Computed values

[rev-vdW-DF2] Si0.5Ge0.5(100) bearing OH at the Si end and H at the Ge end of each dimer, zigzagging along the dimer row, band of the Mo-Cl stretch of Cl bonded to Mo (mixed with the skeletal bend at Mo bonded to Cl and three O; one mode per cell) at the reacting site after the step O-H* + MoO2Cl2 → O-MoO2Cl* + HCl, computational cell 1.2 nm² in area (remark: one random arrangement of the alloy; the product may have lower forms): harmonic vibrational wavenumber ν̃ = 443 1/cm
[r²SCAN ΔSCF on r²SCAN+rVV10 geometries] bare NiSi(010), in the setting Pnma, whose b is the shortest axis, N atom (in C3H10NSi; bonded to H and Si, and to Si of the surface) of reacted SiMe3(NHSiMe3) (split into C3H9Si (on Si) and C3H10NSi (on Si)), coverage 0.44 per nm² (remark: its lab check passed, but had no case like this; the thin slab distorts; the surface is metastable, as it has a lower form; other products may be lower): N 1s core-level binding energy relative to EF (calibrated against one experimental peak) = 397.22 eV
[DFT (r2SCAN)] interstitial oxygen in amorphous InGaZnO4 quenched at 270 K/ps, at a site where it rests at charge 0 as a peroxide ion, with O bonded to Zn at 2.01 Å, Zn at 2.05 Å, In at 2.34 Å, and O bonded to Zn at 2.06 Å, Ga at 2.14 Å, Fermi level at the conduction band minimum, against ½O2 (remark: a learned potential made the glass; not checked against measurements, and a related check on crystals missed; one site in one model; includes a lasting rearrangement of the glass): defect formation energy E^f[X^q] for q = 0 = 0.74 eV
[CCSD(T)//ωB97X-D3(BJ)] gaseous Hf(NH2)3(NMe2), name: triamido(dimethylamido)hafnium (remark: not checked against measurements): ionisation energy (vertical) = 8.13 eV, adiabatic ionisation energy = 7.31 eV
[binary-encounter-Bethe (BEB) theory on G0W0 levels//ωB97X-D3(BJ)] gaseous CrOF3, name: trifluorooxochromium (remark: not checked against measurements): k_ion (Maxwellian electrons, kBT = 2 eV) = 2.3e-17 m³/s, k_ion (Maxwellian electrons, kBT = 3 eV) = 3.8e-16 m³/s, k_ion (Maxwellian electrons, kBT = 5 eV) = 4.3e-15 m³/s, k_ion (Maxwellian electrons, kBT = 10 eV) = 3.4e-14 m³/s
[HSE06 (partly with r²SCAN force constants) + T-matrix and Boltzmann transport] wurtzite BeO (space group P63mc), La on Be's site, charge +1, no free-carrier scattering, 1e20 defects/cm³ (remark: the same calculation in r2SCAN missed its lab check on dopants that give free carriers): mean rate of pure mass-difference scattering of phonons by defects at 3 THz = 41 ns⁻¹, mean rate of pure mass-difference scattering of phonons by defects at 4 THz = 690 ns⁻¹, mean rate of pure mass-difference scattering of phonons by defects at 6 THz = 110 ns⁻¹, mean rate of pure mass-difference scattering of phonons by defects at 8 THz = 55 ns⁻¹, mean rate of pure mass-difference scattering of phonons by defects at 12 THz = 48 ns⁻¹, mean rate of pure mass-difference scattering of phonons by defects at 16 THz = 67 ns⁻¹
[r²SCAN+rVV10] β-PbF2 (111) surface, reaction Pb* + 2 F* + 2 HNMe2(g) → Pb vacancy + Pb(NMe2)2(g) + 2 HF(g) at a top Pb atom (originally bonded to 7 F), periodic surface cell, 1.35 nm² in area (remark: this method missed its lab check on which materials etch; may include a rearrangement of the surface; the vacancy's form may be peculiar to r2SCAN+rVV10): total reaction energy per atom removed = 4.58 eV
[HSE06 ΔSCF] Si0.75Ge0.25(110) strained to Si, with nitrided SiO2 on top, O atom (bonded to 2 Si at 1.61 to 1.66 Å with an angle of 145°; 3.4 Å from the defect's centre; 0.5 Å into the amorphous SiO2 from the interface) at a Si dangling bond (backed by two Si and one Ge) (charge 0; spin moment 1 μB; 1.0 Å into the Si0.75Ge0.25 from the interface) in a stack (remark: atoms' shifts narrowly missed their lab check; one small model of the interface; the mean of any spin-split line): O 1s CLS vs. mean BE inside defect-free a-SiO2 = -0.67 eV
[r²SCAN+rVV10] the 180° domain wall on (010) in polar orthorhombic (Pca21) HfO2, with the tetragonal pattern reversed and the polar layers in register, which is locally Pbca, strained across the polar axis by -1.5% along a and 0% along b: avg. Hf bond length, DW migration TS = 2.162 Å
[r²SCAN+rVV10] Mn_5/β-Si3N4(0001) (bare surface), lowest-energy flat-lying configuration (remark: the surface is metastable, as it has a lower form): r_min(Mn-Mn) within the cluster = 2.73 Å, minimum distance to surface N atoms = 1.94 Å, net Bader charge of the cluster = 3.83 e, total Hirshfeld spin moment of the cluster = 4.7 μB, adhesion energy of the cluster to the support, without cluster relaxation energy (positive = attractive) = 16.60 eV
[PBE0-D3(BJ) on r²SCAN+rVV10 geometries] a-Ta2O5, reaction Ta-O + HBr → Ta-Br + H-O of one molecule with one Ta-O bond, bond with min. ETS among those tested (remark: barely checked against measurements; a learned potential made the glass; probably about 0.2 eV too low, to judge by coupled cluster on molecules; the search is unsure in glasses with a metal; the molecule may have easier ways to react; the attacked bond doesn't fully break): barrier height from the molecule's lowest-energy configuration adjacent to the bond = 0.25 eV
[ωB97M-V/C-PCM//B3LYP-D4] silicon nitride wet-etch step in which aqueous F⁻ with NH4⁺ breaks the Si-N bond of the model cluster Si(NH2)F2-NHSiH3, associative route in 1 M pre-associated etchant with 3 extra explicit solvent waters (remark: this method missed its lab check): Gibbs free energy of association of the separated reactants into the reactant complex at 25 °C = 30.9 kJ mol⁻¹, relative Gibbs energy of intermediate 1 (adduct, 25 °C, separated reactants = 0) = -7.8 kJ mol⁻¹, free energy of the hydrogen-transfer transition state TS2 with respect to the isolated reactants at 25 °C = 7.6 kJ mol⁻¹, ΔG of the second intermediate vs. separated reactants (adduct, 25 °C) = -11.6 kJ mol⁻¹, Gibbs energy at 25 °C of the third activated complex (formation of the Si–O bond and transfer of hydrogen) taking the separated reactants as zero = 9.8 kJ mol⁻¹, Gibbs energy of the third reaction intermediate (adduct) minus the summed Gibbs energies of the individual reactants at 25 °C = -28.4 kJ mol⁻¹
[DFT (r2SCAN)] InAlP2 (P-4m2) doped with silicon to 3.4×10²⁰ cm⁻³ (3.12% of the aluminum sites), ordered alloy, neutral dopants in a periodic supercell, undoped r2SCAN lattice parameters, without SOC (remark: not checked against measurements): folding-corrected band slope dE/dk at the Fermi surface relative to the undoped band's = 0.93, fraction of spectral weight remaining in the unfolded band at the Fermi surface (FS) = 85 %, Si character of the band at the Fermi surface = 5.3 %, percentage contribution of the replaced atom to the undoped band at the Fermi level = 0.6 %
[r²SCAN+rVV10] a shorted capacitor of polar (Pca21) Hf0.5Zr0.5O2 (001) between Ti-ended TiN(111) electrodes, 8 cation planes thick, ordered alloy, rock-salt TiN strained to fit the film, abrupt single-domain model, polarization counted from cubic fluorite, with Hf in place of all the outermost cations at its top interface, polarized away from the top interface (remark: not checked against measurements; the film became distorted at an interface): electric field across the film thickness (negative when opposing the polarisation) = -2.6 MV/cm
[HSE06 on r²SCAN+rVV10 geometries] Hf0.5Zr0.5O2 (Pca2₁), in-plane lattice fixed to the polar phase's (011) plane at +3% biaxial strain, most stable orientation of this phase, one Hf16Zr16O64 special quasirandom structure (remark: not checked against measurements): energy relative to the polar orthorhombic Pca2_1 film = 0.0 meV per formula unit
[PBEsol on r²SCAN+rVV10 geometries] a shorted capacitor of polar (Pca21) Hf0.5Zr0.5O2 (001) between W(110) electrodes, 8 cation planes thick, ordered alloy, bcc W strained to fit the film, abrupt single-domain model, polarization counted from cubic fluorite, with Ta in place of all the outermost cations and 1/2 O added for each outermost cation at its top interface, polarized away from the top interface (remark: not checked against measurements): electric field across the film thickness (negative when opposing the polarisation) = -0.1 MV/cm
[hybrid DFT (HSE06)] wurtzite gallium(III) nitride (space group P63mc), Fe_Ga–Li_Ga complex, charge -1, spin 3, about Cs symmetry, nucleus: Ga with 4 N at 1.94 to 1.95 Å, 3.21 Å from the atom with the most spin, mean of 2 alike (remark: a state with opposed spins is lower; not HSE06's ground state; the isotropic part lacks core polarization): Fermi contact term for ⁶⁹Ga = 5.45 MHz, dipolar hyperfine coupling T(⁶⁹Ga) (A∥ = A_iso + 2T) = 0.69 MHz
[ωB97M-V//r²SCAN+rVV10] acetylacetone (enol) adsorbed on GaAs(100)-(2×2), ending in As dimers with one H each, 0.78 intact molecules per nm² (remark: not checked against measurements): adsorbate binding energy Eb (more negative = stronger binding) = -0.75 eV
[r²SCAN on r²SCAN+rVV10 geometries] a free-standing (100) film of 6 cation layers cut from antipolar orthorhombic (Pbca) ZrO2, indexed on a 10.1 × 5.3 × 5.1 Å cell, with 1 NH3 taken up on each face per 27 Å² cell (remark: not checked against measurements; the bare film is only metastable): reaction energy per NH3 taken up by the bare film (negative if exothermic) = -1.420 eV
[PBEsol ΔSCF on r²SCAN+rVV10 geometries] bare β-Ga2O3 (010) surface, Cl atom (in Cl4Si2; bonded to Si; one of 4 alike) of reacted Si2Cl6 (split into Cl4Si2 (on O) and 2 × Cl (on Ga)), surface concentration Γ = 0.73 nm⁻² (remark: not checked against measurements; the surface is metastable, as it has a lower form; other products may be lower): Cl 2p3/2 BE shift (reference: Cl attached to Si in Si2Cl6 vapor) = -1.41 eV
[DFT (r2SCAN)] amorphous 1:4:1 indium-gallium-zinc oxide, In atom (bonded to 6 O; 3.97 Å from the defect) at interstitial H (charge -1; as a hydroxyl; nearest metals Ga at 2.4 Å, In at 2.7 Å, Ga at 3.0 Å, Ga at 3.3 Å and Ga at 3.4 Å) (remark: such values missed their lab check, which had only other elements; a learned potential made the glass; metals trap two of the electrons, and in HSE06 such forms are almost never as stable as charge +1; includes a lasting rearrangement of the glass): ¹¹⁵In C_Q = -146 MHz, EFG asymmetry parameter η = 0.79
[HSE06 on r²SCAN geometries] amorphous In-Ga-Zn oxide (In:Ga:Zn = 1:3:2), O atom (bonded to 2 Ga and 2 Zn; 2.78 Å from the defect) at an O vacancy (charge 0; the missing O was bonded to 1 In and 2 Ga; nearest metals Ga at 1.8 Å, In at 1.8 Å, Ga at 2.8 Å, Ga at 3.3 Å and Zn at 3.3 Å) (remark: such values missed their lab check; a learned potential made the glass): ¹⁷O NMR quadrupolar coupling parameter C_Q = 2.84 MHz
[rev-vdW-DF2] the reaction CH3CH2I* → CH2CH2I* + H* on Ir(111) precovered with 1.9 (MeCp) per nm², 1.61 nm² cell (remark: further bonds break past the saddle): TS C···H distance (bond cleavage) = 1.19 Å, magnitude of the TS imaginary frequency with the slab atoms held fixed = 94 1/cm, Bader charge on the adsorbate in the transition state (net) = 0.08 e, zero-point energy correction to the forward activation energy = -0.12 eV
[r²SCAN ΔSCF on r²SCAN+rVV10 geometries] clean Cu2O(111) slab, O atom (bonded to H and C, and to Cu of the surface; donating an H bond to O) of intact adsorbed EtOH, surface concentration Γ = 0.81 nm⁻² (remark: not checked against measurements; another termination may be more stable; the surface is metastable, as it has a lower form; includes a rearrangement of the slab): O 1s core-level shift relative to O bonded to H and C in gaseous EtOH = -0.05 eV, initial-state part of the O 1s shift (relative to O bonded to H and C in gaseous EtOH) = 2.50 eV, final-state (screening) part of the O 1s shift (relative to O bonded to H and C in gaseous EtOH) = -2.55 eV
[DFT (r2SCAN)] AlN (space group F-43m), in shear on (111) along [-1-12], other stresses relaxed (remark: past the first instability in r2SCAN): effective elastic constant of the slowest sound wave at shear strain γ = 21% = -8.3 GPa, effective elastic constant of the slowest sound wave at shear strain γ = 31.5% = -46.3 GPa
[hybrid DFT (HSE06)] HfZrO4 (space group Pc), Sc on Hf's site next to interstitial H, net spin 1 μB at charge +1 and 0 μB at charge 0, in a metastable form at charge +1 (remark: from an extrapolated curve; such values missed their lab check): E_rel (q = +1, from the q = 0 geometry) = 1.04 eV, Huang–Rhys factor S for relaxation in charge state +1 from the geometry of charge state 0 = 27
[HSE06 ΔSCF on r²SCAN+rVV10 geometries] clean InAs(110) slab, O atom (in ClMoO2; bonded to Mo, and to In of the surface; one of 2 alike) of the adsorbed product of the step MoO2Cl2 → MoO2Cl* + Cl*, surface concentration Γ = 0.64 nm⁻² (remark: not checked against measurements; the product may have lower forms; less sure, as electrons probably drifted into a level that the hole pulls down): O 1s BE shift (reference: O attached to Mo in MoO2Cl2 vapor) = -2.67 eV
[r²SCAN on HSE06 geometries] Si2N2O (space group Cmc21), vanadium (V, which isn't a vacancy) on Si's site, charge 0, spin 1/2, about C1 symmetry, nucleus: O with 1 Si at 1.62 Å and 1 V at 1.75 Å, 1.75 Å from the atom with the most spin (remark: in a test radical the isotropic part was over 25% off the all-electron value): isotropic part of the ¹⁷O hyperfine tensor = 4.78 MHz, A_dip(¹⁷O) (A∥ = A_iso + 2A_dip) = -3.40 MHz
[CCSD(T)//ωB97X-D3(BJ)] ligand-exchange pathway from IrF6 + In(CH3)3 to Ir(CH3)F5 + In(CH3)2F in the gas phase (remark: not checked against measurements; strong spin-orbit coupling is left out): H(products) − H(reactants) at 298 K = -130.3 kJ mol⁻¹
[rev-vdW-DF2] Al(CH3CH(CH2)CH3)(dmap) adsorbed on Al-terminated Ni2Al3(10-11), dmap: 1-dimethylamino-2-propoxide: q_Bader(ads) = -0.59 e, Δφ on adsorption at 1.93 nm² per adsorbate = -0.91 eV, maximum harmonic vibrational wavenumber of the adsorbate = 3055 1/cm
[DFT (LDA)] polar o-HfO2 co-doped on the cation sublattice with Ca (6.25%) and W (6.25%), no applied stress, one SQS realization with cell contents Hf28Ca2W2O64 (remark: not checked against measurements): polycrystalline bulk modulus in the Hill approximation = 223 GPa, modulus of rigidity (Hill average) = 111 GPa
[r²SCAN+rVV10//rev-vdW-DF2] SiF3* on CsCl-structured RuSi(110), Ru/Si-terminated, precovered with 14.4 Si nm⁻², slab area 0.97 × 10⁻¹⁴ cm² per cell (remark: the same calculation in rev-vdW-DF2 missed its lab check on clean surfaces): formation energy taking HF(g), SiH4(g) and H2(g) as reference states = -4.39 eV, adsorption energy relative to that on the clean surface (positive = destabilized) = 0.80 eV